Relaxed structures from a DFT study of an ordered monolayer of the carboxylic acid C13H10O2 (R-COOH → RCOO* + H*, R = biphenyl-4-yl, H* on a surface anion) on bare wurtzite ZnO(10-10)

They can include metastable forms, forms that only their symmetry keeps from distorting, and reference structures, such as a clean host or a free molecule. Many lattices were held, and may come from another functional. Learned potentials proposed many of the starting structures, and made any amorphous part.

A slab (26 C, 20 H, 28 O and 24 Zn atoms), relaxed in rev-vdW-DF2 with the first 24 atoms held:
98
Lattice="-6.4513 5.1962 0 -3.2257 -5.1962 0 0 0 42" pbc="T T F"
O -4.84 -3.225 1
O -8.066 1.972 1
O -4.84 1.972 1
Zn -8.07 0.163 1.344
Zn -4.844 0.163 1.344
Zn -1.618 0.163 1.344
Zn -3.227 -2.618 1.815
Zn -6.453 2.578 1.815
Zn -3.227 2.578 1.815
O -6.457 -0.655 1.964
O -3.231 -0.655 1.964
O -6.457 4.541 1.964
O -3.223 -3.256 3.765
O -6.449 1.941 3.765
O -3.223 1.941 3.765
Zn -6.452 -0.017 3.878
Zn -3.227 -0.017 3.878
Zn -6.452 5.179 3.878
Zn -4.836 -2.64 4.675
Zn -8.061 2.556 4.675
Zn -4.836 2.556 4.675
O -8.065 -0.666 4.758
O -4.839 -0.666 4.758
O -1.613 -0.666 4.758
O -4.82 -3.232 6.61
Zn -8.067 -0.032 6.642
Zn -1.619 -0.016 6.641
O -8.079 1.945 6.582
O -4.839 1.943 6.6
Zn -4.826 -0.046 6.655
Zn -3.204 -2.644 7.623
O -6.461 -0.666 7.581
O -3.205 -0.653 7.622
Zn -6.472 2.543 7.559
Zn -3.221 2.539 7.589
O -6.459 4.537 7.597
Zn -6.366 -0.008 9.448
Zn -0.04 -0.018 9.439
O -6.524 1.976 9.447
O -3.183 -3.266 9.516
Zn -3.293 -0.073 9.529
O -3.219 1.919 9.488
O -8.069 -0.702 10.366
O -4.868 -0.657 10.443
Zn -4.866 2.474 10.38
Zn -4.833 -2.562 10.472
O -1.592 -0.749 10.486
Zn -8.074 2.409 10.707
H -7.917 -0.339 11.276
H -1.64 -0.217 11.326
O -4.797 -3.758 12.095
O -7.071 1.063 12.094
O -5.121 2.189 12.317
O -2.869 -2.656 12.47
C -5.956 1.283 12.677
C -3.729 -3.532 12.797
H -6.412 -1.397 13.194
H -2.17 -0.273 13.818
C -5.589 0.489 13.883
C -3.534 -4.37 14.01
C -5.884 -0.875 13.996
C -1.252 -0.14 14.396
H -8.091 1.727 14.47
C -8.822 0.978 14.775
H -4.705 2.199 14.849
C -4.925 1.132 14.935
C -5.496 -1.577 15.135
H -5.728 -2.642 15.188
C -1.023 -0.93 15.52
H -1.782 -1.664 15.794
C -8.597 0.186 15.893
C -4.577 0.435 16.086
C -4.849 -0.942 16.214
C -6.302 4.402 16.293
H -7.681 0.352 16.463
H -4.775 -3.668 16.615
H -4.078 0.98 16.891
C -4.556 -3.087 17.513
C -4.515 -1.681 17.458
C -6.064 3.573 17.501
H -1.625 -2.453 17.611
H -7.212 -1.03 17.745
C -7.08 2.769 18.057
C -4.812 3.578 18.147
C -4.188 -0.993 18.644
C -4.308 -3.773 18.703
H -4.16 0.097 18.655
H -1.127 0.331 18.716
C -6.851 2.008 19.203
C -4.587 2.831 19.302
H -7.659 1.392 19.604
C -3.929 -1.678 19.83
C -5.607 2.041 19.837
H -3.601 2.86 19.773
C -3.997 -3.072 19.871
H -3.679 -1.113 20.733
H -5.433 1.449 20.739
H -3.805 -3.611 20.802

A slab (26 C, 20 H, 28 O and 24 Zn atoms), relaxed in rev-vdW-DF2 with the first 24 atoms held:
98
Lattice="-6.4513 5.1962 0 -3.2257 -5.1962 0 0 0 42" pbc="T T F"
O -4.84 -3.225 1
O -8.066 1.972 1
O -4.84 1.972 1
Zn -8.07 0.163 1.344
Zn -4.844 0.163 1.344
Zn -1.618 0.163 1.344
Zn -3.227 -2.618 1.815
Zn -6.453 2.578 1.815
Zn -3.227 2.578 1.815
O -6.457 -0.655 1.964
O -3.231 -0.655 1.964
O -6.457 4.541 1.964
O -3.223 -3.256 3.765
O -6.449 1.941 3.765
O -3.223 1.941 3.765
Zn -6.452 -0.017 3.878
Zn -3.227 -0.017 3.878
Zn -6.452 5.179 3.878
Zn -4.836 -2.64 4.675
Zn -8.061 2.556 4.675
Zn -4.836 2.556 4.675
O -8.065 -0.666 4.758
O -4.839 -0.666 4.758
O -1.613 -0.666 4.758
O -4.826 -3.248 6.586
Zn -8.072 -0.031 6.647
Zn -1.618 -0.031 6.645
O -4.852 1.948 6.589
O -8.07 1.95 6.608
Zn -4.831 -0.037 6.654
Zn -3.224 2.56 7.543
Zn -3.233 -2.647 7.603
O -3.212 -0.664 7.605
O -6.46 -0.643 7.597
Zn -6.454 2.526 7.602
O -6.461 4.524 7.611
Zn -0.01 -0.007 9.447
O -3.215 1.914 9.394
O -3.249 -3.248 9.509
Zn -6.363 -0.056 9.499
Zn -3.305 -0.053 9.499
O -6.442 1.947 9.517
O -8.075 -0.736 10.387
Zn -4.895 -2.583 10.477
O -4.832 -0.675 10.463
O -1.602 -0.722 10.466
Zn -4.787 2.437 10.47
Zn -8.07 2.468 10.546
H -8.072 -0.244 11.264
H -1.603 -0.358 11.384
O -8.173 1.224 12.062
O -2.075 1.605 12.152
O -4.323 1.981 12.321
C -3.213 1.504 12.745
C -7.94 1.835 13.211
O -7.707 3.056 13.264
H -8.426 -0.886 13.374
H -5.292 0.14 13.802
C -3.234 0.755 14.024
C -8.221 -0.414 14.335
C -4.399 0.089 14.429
C -7.978 0.965 14.423
H -4.395 -4.021 14.497
C -2.084 0.674 14.819
H -5.23 2.928 15.361
C -5.015 3.992 15.479
C -4.409 -0.648 15.608
C -7.766 1.53 15.689
H -7.583 2.604 15.758
H -5.335 -1.15 15.892
C -2.108 -0.043 16.009
C -3.266 -0.726 16.432
H -1.191 -0.084 16.6
C -8.029 -0.65 16.758
C -7.791 0.739 16.832
H -4.676 1.803 16.931
H -5.171 -2.506 17.322
C -3.291 -1.481 17.71
H -7.605 1.217 17.796
C -4.793 2.297 17.899
C -4.36 -2.339 18.033
C -4.851 3.702 17.978
H -1.406 -0.692 18.46
C -2.258 -1.344 18.659
H -4.837 0.414 18.948
C -4.874 1.503 19.043
C -4.414 -2.999 19.26
C -8.199 -0.917 19.258
H -8.27 0.167 19.367
H -2.045 1.556 19.484
C -2.304 -2.015 19.88
C -3.388 -2.839 20.193
C -4.993 2.093 20.303
C -5.034 3.486 20.403
H -1.482 -1.887 20.589
H -3.432 -3.354 21.157
H -5.052 1.469 21.198
H -5.126 3.963 21.383

A slab (26 C, 20 H, 28 O and 24 Zn atoms), relaxed in rev-vdW-DF2 with the first 24 atoms held:
98
Lattice="9.677 0 0 0 5.1962 0 0 0 42" pbc="T T F"
O 1.611 1.972 1
O 4.837 1.972 1
O 8.062 1.972 1
Zn 1.607 0.163 1.344
Zn 4.833 0.163 1.344
Zn 8.059 0.163 1.344
Zn 3.224 2.578 1.815
Zn 6.45 2.578 1.815
Zn 9.676 2.578 1.815
O 3.22 4.541 1.964
O 6.446 4.541 1.964
O 9.671 4.541 1.964
O 0.003 1.941 3.765
O 3.228 1.941 3.765
O 6.454 1.941 3.765
Zn -0.001 5.179 3.878
Zn 3.225 5.179 3.878
Zn 6.45 5.179 3.878
Zn 1.616 2.556 4.675
Zn 4.841 2.556 4.675
Zn 8.067 2.556 4.675
O 1.612 4.53 4.758
O 4.838 4.53 4.758
O 8.064 4.53 4.758
O 4.836 1.949 6.595
O 8.085 1.942 6.583
O 1.6 1.954 6.614
Zn 8.072 5.162 6.642
Zn 1.613 5.167 6.651
Zn 4.837 5.16 6.653
Zn 6.467 2.542 7.567
Zn 9.662 2.526 7.618
Zn 3.228 2.556 7.591
O 0 4.523 7.627
O 3.213 4.547 7.605
O 6.469 4.531 7.575
O 6.521 1.924 9.429
O 9.626 1.929 9.538
O 3.228 1.956 9.49
Zn 3.347 5.176 9.498
Zn 6.379 5.155 9.458
Zn 9.656 5.158 9.468
Zn 4.902 2.599 10.413
O 1.631 4.501 10.42
O 4.866 4.506 10.415
Zn 1.614 2.486 10.488
O 8.061 4.445 10.471
Zn 8.038 2.444 10.658
H 1.606 4.949 11.307
H 7.985 4.912 11.345
O 7.396 1.26 12.169
O 1.616 1.401 12.168
O 5.186 1.81 12.208
C 6.179 1.131 12.603
O 0.031 2.939 12.563
C 0.725 1.961 12.948
H 3.914 4.967 13.012
C 5.932 0.115 13.66
C 4.669 4.71 13.758
H 1.866 4.898 13.939
C 0.585 1.392 14.314
H 7.921 0.212 14.479
C 6.928 4.973 14.582
C 1.241 0.207 14.674
H 3.427 3.317 14.828
C 4.407 3.799 14.775
H 8.913 2.929 14.964
C 9.439 2.021 15.258
C 6.636 4.12 15.641
H 3.675 1.366 15.848
C 5.37 3.52 15.762
C 1.065 4.856 15.938
H 1.556 3.909 16.17
H 7.407 3.909 16.385
C 9.276 1.478 16.529
C 4.136 1.595 16.812
C 0.232 0.273 16.896
C 5.056 2.653 16.918
H 8.633 1.997 17.243
H 3.138 5.165 17.808
C 3.838 0.799 17.917
H 1.708 3.482 18.122
C 5.662 2.886 18.167
C 0 4.834 18.215
H 6.354 3.723 18.285
H 7.877 0.773 18.665
C 0.841 3.811 18.7
C 8.574 0.006 19.011
C 4.444 1.04 19.152
C 5.359 2.091 19.272
C 0.589 3.182 19.918
H 4.207 0.407 20.011
H 5.837 2.3 20.233
C 8.327 4.578 20.233
H 1.254 2.383 20.255
C 9.169 3.563 20.694
H 7.457 4.882 20.823
H 8.969 3.066 21.645

A slab (13 C, 10 H, 18 O and 16 Zn atoms), relaxed in rev-vdW-DF2 with the first 16 atoms held:
57
Lattice="-3.2257 5.1962 0 -3.2257 -5.1962 0 0 0 42" pbc="T T F"
O -4.84 1.972 1
O -1.615 1.972 1
Zn -4.844 0.163 1.344
Zn -1.618 0.163 1.344
Zn -3.227 -2.618 1.815
Zn -3.227 2.578 1.815
O -3.231 -0.655 1.964
O -3.231 4.541 1.964
O -3.223 -3.255 3.765
O -3.223 1.941 3.765
Zn -3.227 -0.017 3.878
Zn -3.227 5.179 3.878
Zn -4.836 2.556 4.675
Zn -1.61 2.556 4.675
O -4.839 -0.666 4.758
O -1.613 -0.666 4.758
Zn -4.844 -0.039 6.649
Zn -1.608 -0.026 6.648
O -4.824 1.945 6.598
O -1.62 1.956 6.598
Zn -3.221 -2.625 7.546
O -3.219 -0.633 7.612
Zn -3.222 2.526 7.62
O -3.234 4.515 7.592
O -3.221 -3.271 9.407
Zn -6.365 -0.055 9.466
Zn -3.322 -0.034 9.505
O -3.217 1.954 9.562
O -1.617 -0.696 10.414
Zn -4.776 -2.583 10.48
O -4.851 -0.676 10.471
Zn -4.877 2.481 10.462
H -1.592 -0.24 11.291
O -1.133 1.457 12.098
O -2.142 -3.251 12.312
C -3.187 -3.922 12.607
H -4.189 -0.119 13.205
C -6.286 0.174 13.602
C -5.047 -0.456 13.792
H -1.92 0.21 14.167
C -0.956 -0.285 14.309
C -4.935 -1.525 14.674
H -3.973 -2.035 14.774
C -0.83 -1.333 15.213
C -2.82 3.22 15.415
H -1.699 -1.635 15.802
H -4.716 1.382 16.105
C -2.695 2.115 16.391
C -3.782 1.263 16.66
H -3.859 -2.655 16.904
C -1.49 1.888 17.083
C -3.67 0.231 17.592
H -4.526 -0.425 17.772
C -1.378 0.856 18.013
C -2.469 0.023 18.274
H -3.658 -4.493 18.539
H -2.382 -0.788 19.002

A slab (13 C, 10 H, 18 O and 16 Zn atoms), relaxed in rev-vdW-DF2 with the first 16 atoms held:
57
Lattice="6.4513 0 0 0 5.1962 0 0 0 42" pbc="T T F"
O 1.611 1.972 1
O 4.837 1.972 1
Zn 1.607 0.163 1.344
Zn 4.833 0.163 1.344
Zn 3.224 2.578 1.815
Zn 6.45 2.578 1.815
O 3.22 4.541 1.964
O 6.446 4.541 1.964
O 0.003 1.941 3.765
O 3.228 1.941 3.765
Zn 3.225 5.179 3.878
Zn 6.45 5.179 3.878
Zn 1.616 2.556 4.675
Zn 4.841 2.556 4.675
O 1.612 4.53 4.758
O 4.838 4.53 4.758
O 1.643 1.946 6.601
O 4.812 1.95 6.591
Zn 4.825 5.167 6.646
Zn 1.632 5.156 6.651
Zn 6.449 2.546 7.524
Zn 3.232 2.546 7.636
O 3.239 4.539 7.635
O 6.444 4.531 7.564
O 6.436 1.918 9.394
Zn 0.089 5.142 9.44
Zn 3.134 5.155 9.527
O 3.241 1.946 9.568
Zn 1.559 2.618 10.428
O 1.59 4.527 10.443
Zn 4.897 2.455 10.498
O 4.843 4.461 10.451
H 4.9 4.93 11.32
O 5.307 1.392 12.166
O 1.062 1.94 12.244
C 0.072 1.242 12.607
H 2.433 0.183 13.21
C 0.319 0.157 13.593
C 1.635 4.914 13.793
H 4.706 5.069 14.155
C 5.736 4.741 14.315
C 1.911 3.912 14.71
H 2.949 3.606 14.852
C 6.021 3.739 15.24
C 0.893 3.309 15.472
H 3.156 1.773 15.667
H 5.197 3.279 15.79
C 2.441 1.592 16.473
C 1.212 2.279 16.489
H 3.709 0.107 17.382
C 2.751 0.633 17.436
C 0.304 1.956 17.517
H 5.801 2.481 17.586
C 1.833 0.319 18.439
C 0.607 0.987 18.472
H 2.065 4.747 19.181
H 6.33 0.756 19.253

A slab (13 C, 10 H, 18 O and 16 Zn atoms), relaxed in rev-vdW-DF2 with the first 16 atoms held:
57
Lattice="-3.2257 5.1962 0 -3.2257 -5.1962 0 0 0 42" pbc="T T F"
O -4.84 1.972 1
O -1.615 1.972 1
Zn -4.844 0.163 1.344
Zn -1.618 0.163 1.344
Zn -3.227 -2.618 1.815
Zn -3.227 2.578 1.815
O -3.231 -0.655 1.964
O -3.231 4.541 1.964
O -3.223 -3.255 3.765
O -3.223 1.941 3.765
Zn -3.227 -0.017 3.878
Zn -3.227 5.179 3.878
Zn -4.836 2.556 4.675
Zn -1.61 2.556 4.675
O -4.839 -0.666 4.758
O -1.613 -0.666 4.758
Zn -4.841 -0.038 6.648
Zn -1.605 -0.027 6.649
O -4.82 1.946 6.598
O -1.617 1.954 6.596
Zn -3.219 -2.625 7.545
O -3.216 -0.634 7.61
Zn -3.217 2.527 7.619
O -3.23 4.514 7.59
O -3.217 -3.271 9.405
Zn -6.356 -0.054 9.462
Zn -3.318 -0.035 9.504
O -3.209 1.952 9.56
O -1.61 -0.688 10.404
Zn -4.87 2.493 10.445
Zn -4.77 -2.59 10.49
O -4.845 -0.683 10.468
H -1.577 -0.236 11.284
O -1.118 1.431 12.097
O -2.147 -3.2 12.297
C -3.161 -3.917 12.592
H -4.092 0.001 13.143
C -6.198 0.169 13.563
C -4.922 -0.393 13.733
H -1.824 0.076 14.149
C -0.832 -0.363 14.273
C -4.74 -1.464 14.599
H -3.749 -1.921 14.678
C -3.86 3.786 15.165
C -2.588 3.212 15.348
H -1.479 -1.768 15.758
H -4.4 1.315 16.121
C -2.391 2.11 16.316
C -3.44 1.227 16.635
H -3.548 -2.6 16.741
C -4.378 -3.276 16.958
C -3.259 0.208 17.569
H -4.089 -0.468 17.794
C -0.97 0.898 17.888
C -2.025 0.038 18.202
H -3.224 -4.419 18.374
H -1.885 -0.764 18.931

A slab (26 C, 20 H, 44 O and 40 Zn atoms), relaxed in rev-vdW-DF2 with the first 40 atoms held:
130
Lattice="-12.9026 5.1962 0 -3.2257 -5.1962 0 0 0 42" pbc="T T F"
O -8.066 -3.225 1
O -4.84 -3.225 1
O -14.517 1.971 1
O -11.291 1.972 1
O -8.066 1.972 1
Zn -14.521 0.163 1.344
Zn -11.295 0.163 1.344
Zn -8.07 0.163 1.344
Zn -4.844 0.163 1.344
Zn -1.618 0.163 1.344
Zn -6.453 -2.618 1.815
Zn -3.227 -2.618 1.815
Zn -12.904 2.578 1.815
Zn -9.678 2.578 1.815
Zn -6.453 2.578 1.815
O -12.908 -0.656 1.964
O -9.682 -0.656 1.964
O -6.457 -0.656 1.964
O -3.231 -0.656 1.964
O -12.908 4.541 1.964
O -6.449 -3.256 3.765
O -3.223 -3.256 3.765
O -12.9 1.941 3.765
O -9.674 1.941 3.765
O -6.449 1.941 3.765
Zn -12.903 -0.017 3.878
Zn -9.678 -0.017 3.878
Zn -6.452 -0.017 3.878
Zn -3.227 -0.017 3.878
Zn -12.903 5.179 3.878
Zn -8.061 -2.64 4.675
Zn -4.836 -2.64 4.675
Zn -14.513 2.556 4.675
Zn -11.287 2.556 4.675
Zn -8.061 2.556 4.675
O -11.29 -0.666 4.758
O -8.065 -0.666 4.758
O -4.839 -0.666 4.758
O -1.613 -0.666 4.758
O -11.29 4.53 4.758
O -8.043 -3.246 6.598
O -4.852 -3.234 6.594
Zn -4.847 -0.031 6.645
Zn -1.619 -0.014 6.639
O -14.529 1.924 6.585
O -11.273 1.96 6.623
O -8.057 1.951 6.588
Zn -14.503 -0.065 6.666
Zn -11.294 -0.031 6.658
Zn -8.058 -0.031 6.651
Zn -3.234 -2.604 7.534
Zn -6.439 2.572 7.544
Zn -6.445 -2.666 7.63
O -6.455 -0.68 7.591
O -12.891 -0.644 7.641
O -9.668 -0.637 7.608
O -3.222 -0.619 7.613
Zn -12.929 2.515 7.559
Zn -9.637 2.567 7.591
O -12.925 4.503 7.565
O -3.26 -3.23 9.4
Zn -16.083 0.003 9.408
O -6.434 1.93 9.404
Zn -9.783 -0.047 9.502
Zn -6.355 -0.048 9.461
Zn -3.337 -0.031 9.513
O -12.93 1.94 9.51
O -9.621 1.93 9.531
O -6.437 -3.24 9.57
Zn -12.857 -0.071 9.622
Zn -11.274 2.726 10.127
Zn -8.094 -2.687 10.444
O -8.057 -0.675 10.391
O -1.617 -0.687 10.384
O -14.552 -0.618 10.386
Zn -14.57 2.498 10.423
Zn -4.793 -2.574 10.534
O -11.27 -0.689 10.516
O -4.858 -0.666 10.496
Zn -7.977 2.599 10.5
H -8.015 -0.219 11.268
H -1.589 -0.235 11.264
O -4.383 -3.798 12.117
O -7.547 1.401 12.109
O -2.19 -3.228 12.253
O -5.402 2.114 12.313
C -3.171 -3.999 12.523
C -6.36 1.322 12.615
H -13.681 0.027 12.879
C -14.491 -0.553 13.323
C -15.801 -0.045 13.291
H -10.553 0.67 13.266
C -6.088 0.246 13.6
H -8.128 -0.457 13.681
H -3.985 0.707 13.728
H -1.734 -0.407 13.827
C -0.713 -0.795 13.859
H -9.997 2.989 13.852
C -11.016 3.383 13.856
C -7.107 -0.614 14.033
H -10.167 -1.625 14.101
C -4.78 0.038 14.067
C -10.989 0.363 14.222
C -12.057 2.62 14.418
C -13.352 3.165 14.438
C -10.778 -0.935 14.689
H -14.17 2.572 14.849
C -6.824 -1.672 14.888
C -4.504 -1.009 14.937
C -11.806 1.257 14.936
H -7.63 -2.352 15.168
H -3.487 -1.129 15.317
C -5.515 -1.898 15.356
H -3.142 -3.209 15.604
C -11.366 -1.359 15.883
C -12.401 0.815 16.13
C -5.205 -3.047 16.237
H -7.979 2.817 16.242
C -3.917 -3.613 16.256
C -12.178 -0.479 16.602
H -13.031 1.503 16.702
C -3.624 -4.721 17.048
H -15.524 0.039 17.014
C -6.19 -3.631 17.056
H -7.195 -3.206 17.085
H -12.643 -0.804 17.537
C -1.39 -0.098 17.847
C -2.674 0.455 17.848
H -1.167 -0.973 18.462
H -3.457 0.016 18.471

A slab (26 C, 20 H, 44 O and 40 Zn atoms), relaxed in rev-vdW-DF2 with the first 40 atoms held:
130
Lattice="3.2257 10.3924 0 -6.4513 5.1962 0 0 0 42" pbc="T T F"
O -1.615 1.972 1
O -4.84 7.168 1
O -1.615 7.168 1
O 1.611 7.168 1
O -1.615 12.364 1
Zn -4.844 5.359 1.344
Zn -1.618 5.359 1.344
Zn 1.607 5.359 1.344
Zn -1.618 10.555 1.344
Zn 1.607 10.555 1.344
Zn -0.001 2.578 1.815
Zn -3.227 7.774 1.815
Zn -0.001 7.774 1.815
Zn -3.227 12.97 1.815
Zn -0.001 12.97 1.815
O -3.231 4.541 1.964
O -0.005 4.541 1.964
O -3.231 9.737 1.964
O -0.005 9.737 1.964
O -3.231 14.933 1.964
O 0.003 1.941 3.765
O -3.223 7.137 3.765
O 0.003 7.137 3.765
O -3.223 12.333 3.765
O 0.003 12.333 3.765
Zn -3.227 5.179 3.878
Zn -0.001 5.179 3.878
Zn -3.227 10.376 3.878
Zn -0.001 10.376 3.878
Zn -3.227 15.572 3.878
Zn -1.61 2.556 4.675
Zn -4.836 7.752 4.675
Zn -1.61 7.752 4.675
Zn 1.616 7.752 4.675
Zn -1.61 12.948 4.675
O -4.839 4.53 4.758
O -1.613 4.53 4.758
O -4.839 9.726 4.758
O -1.613 9.726 4.758
O 1.612 9.726 4.758
O -1.637 1.956 6.595
Zn -4.832 5.152 6.649
Zn 1.601 5.172 6.64
O -4.847 7.133 6.581
O 1.603 7.148 6.585
O -1.601 7.152 6.629
O -1.592 12.332 6.599
Zn -1.618 5.161 6.652
Zn -1.597 10.344 6.667
Zn 1.589 10.364 6.652
Zn -0.012 2.563 7.54
Zn -3.221 12.952 7.532
O -3.23 4.531 7.617
O 0.003 4.553 7.612
Zn -3.254 7.729 7.559
Zn 0.033 7.776 7.599
O -3.248 9.71 7.571
Zn -0.001 12.92 7.634
O -3.227 14.933 7.573
O 0.005 9.758 7.654
O -0.025 1.94 9.406
Zn -3.183 10.366 9.432
Zn 3.093 10.355 9.444
O -3.243 12.326 9.399
Zn -3.142 5.124 9.508
Zn -0.093 5.15 9.503
O -3.282 7.12 9.506
O 0.067 7.121 9.53
Zn 0.039 10.357 9.639
O 0.019 12.371 9.575
Zn -1.604 7.879 10.124
O -4.859 4.49 10.39
O -4.847 9.65 10.437
O -1.643 9.731 10.381
Zn -1.66 12.864 10.443
Zn -1.562 2.658 10.482
O -1.614 4.583 10.514
Zn -4.912 7.65 10.48
Zn 1.688 7.829 10.516
O 1.638 9.726 10.506
H -4.91 4.937 11.271
H -4.832 10.12 11.307
O -5.301 6.567 12.119
O -4.367 11.848 12.121
O -1.014 2.028 12.315
O -2.123 12.218 12.258
C -3.179 11.562 12.543
C -0.036 1.286 12.64
H -0.96 10.098 12.828
H -1.672 5.579 13.25
C -1.815 9.633 13.319
C -3.042 10.314 13.342
H -4.698 4.628 13.559
C -0.253 0.239 13.672
H -0.771 7.809 13.778
C -1.722 8.348 13.842
H 1.344 5.051 13.99
C -4.151 9.718 13.965
H 0.919 11.197 14.016
C -2.466 14.917 14
H -1.513 3.284 14.126
C -2.075 5.356 14.244
C 1.71 10.488 14.271
C -2.83 7.736 14.457
C -4.035 8.457 14.542
C -1.99 4.053 14.737
C -2.726 13.856 14.858
C -2.726 6.359 14.986
H -4.906 7.997 15.017
H -1.938 13.121 15.03
C 1.465 9.445 15.155
C 2.459 8.485 15.444
H 0.48 9.364 15.619
H 0.045 7.283 15.877
C -2.542 3.733 15.98
C -3.289 6.021 16.229
C 2.176 7.302 16.286
H -2.468 2.711 16.363
C 0.869 6.793 16.4
C -3.193 4.721 16.724
H -3.791 6.794 16.817
H -2.222 12.2 16.914
C -3.244 11.816 16.958
C 0.605 5.641 17.139
H -0.418 5.26 17.191
H -3.63 4.479 17.696
C -3.506 10.664 17.696
C -4.808 10.166 17.787
H -2.687 10.153 18.208
H -5.012 9.261 18.363

A slab (26 C, 20 H, 44 O and 40 Zn atoms), relaxed in rev-vdW-DF2 with the first 40 atoms held:
130
Lattice="3.2257 10.3924 0 -6.4513 5.1962 0 0 0 42" pbc="T T F"
O -1.615 1.972 1
O -4.84 7.168 1
O -1.615 7.168 1
O 1.611 7.168 1
O -1.615 12.364 1
Zn -4.844 5.359 1.344
Zn -1.618 5.359 1.344
Zn 1.607 5.359 1.344
Zn -1.618 10.555 1.344
Zn 1.607 10.555 1.344
Zn -0.001 2.578 1.815
Zn -3.227 7.774 1.815
Zn -0.001 7.774 1.815
Zn -3.227 12.97 1.815
Zn -0.001 12.97 1.815
O -3.231 4.541 1.964
O -0.005 4.541 1.964
O -3.231 9.737 1.964
O -0.005 9.737 1.964
O -3.231 14.933 1.964
O 0.003 1.941 3.765
O -3.223 7.137 3.765
O 0.003 7.137 3.765
O -3.223 12.333 3.765
O 0.003 12.333 3.765
Zn -3.227 5.179 3.878
Zn -0.001 5.179 3.878
Zn -3.227 10.376 3.878
Zn -0.001 10.376 3.878
Zn -3.227 15.572 3.878
Zn -1.61 2.556 4.675
Zn -4.836 7.752 4.675
Zn -1.61 7.752 4.675
Zn 1.616 7.752 4.675
Zn -1.61 12.948 4.675
O -4.839 4.53 4.758
O -1.613 4.53 4.758
O -4.839 9.726 4.758
O -1.613 9.726 4.758
O 1.612 9.726 4.758
O -1.62 1.938 6.581
Zn -1.623 5.173 6.64
O -1.621 7.148 6.584
O 1.635 7.136 6.598
O -4.825 7.15 6.627
O -1.636 12.348 6.594
Zn -4.841 5.16 6.653
Zn -4.82 10.344 6.668
Zn 1.622 10.348 6.65
Zn -1.635 10.363 6.653
Zn 0.007 7.756 7.531
Zn -0.011 12.954 7.539
Zn -0.026 2.532 7.558
O -0.02 4.514 7.57
O -3.22 4.551 7.609
Zn -3.191 7.776 7.597
O 0.001 9.737 7.571
Zn -3.226 12.919 7.636
O -3.228 14.922 7.616
O -3.219 9.758 7.655
Zn 0.046 5.17 9.431
O -0.015 7.131 9.398
Zn -0.131 10.355 9.444
O -0.027 12.332 9.404
O -0.056 1.925 9.504
Zn -3.317 5.15 9.5
O -3.16 7.121 9.525
Zn -3.14 15.517 9.507
Zn -3.187 10.358 9.642
O -3.208 12.372 9.576
Zn -4.83 7.879 10.123
O -1.62 4.457 10.432
Zn 1.565 7.671 10.445
O -4.869 9.731 10.383
O 1.592 9.689 10.39
Zn -1.688 2.457 10.476
O -4.838 4.582 10.509
Zn -1.539 7.828 10.512
O -1.587 9.724 10.502
Zn -1.561 13.05 10.484
H -1.605 4.93 11.301
H 1.541 10.138 11.271
O -1.145 6.645 12.115
O 1.15 11.773 12.115
O 1.097 7.026 12.256
O -1.015 12.425 12.318
C 0.044 6.365 12.54
C -0.033 11.687 12.642
H -4.183 10.108 12.832
C 0.184 5.121 13.344
H -4.888 5.583 13.273
C -5.037 9.642 13.325
H 1.767 9.843 13.552
C -0.24 10.644 13.677
H -3.984 7.826 13.795
C -4.937 8.36 13.855
C -0.922 4.523 13.969
H -1.88 5.049 13.991
C 0.777 9.736 13.999
H -2.294 11.203 14.036
H -1.491 13.686 14.165
C -5.283 5.366 14.272
C -1.499 10.496 14.285
C 0.409 2.55 14.473
C -0.8 3.266 14.553
C -1.966 14.459 14.773
C 0.526 8.673 14.858
H -1.669 2.805 15.03
C -5.933 6.373 15.01
H 1.319 7.942 15.025
C -1.734 9.452 15.17
C -0.736 8.494 15.45
H -2.716 9.368 15.64
H -3.15 7.3 15.913
C -2.509 14.147 16.023
C -0.035 0.846 16.259
C -1.014 7.309 16.292
C -2.321 6.806 16.424
H -2.429 13.128 16.414
H -0.535 1.623 16.845
C -3.157 15.139 16.765
C 0.024 6.619 16.948
H 1.048 6.997 16.89
H -3.606 5.282 17.236
C -2.582 5.656 17.167
C -0.234 5.468 17.689
H 2.865 9.707 17.741
C -1.538 4.979 17.8
H 0.589 4.952 18.189
H -1.74 4.076 18.381
